DFT (PBEsol) run on CaLaCo₄As₄ (P4/mmm, #123) finished: E_form = -0.72 eV atom⁻¹